According to MACE-MPA-0 (machine-learned potential), Li₂GeZrSe₄ (P2/m) has a formation energy per atom of -1.04 eV atom⁻¹.